Calculated properties

La3Ni4Zn4 [Immm]; r²SCAN; permittivity at 633 nm (ε1) -7.1; permittivity at 633 nm (ε2) 22
Tl3Pm2YSe6 [C2/m]; HSE (remark: 4f levels left out); theoretical band gap 1.69 eV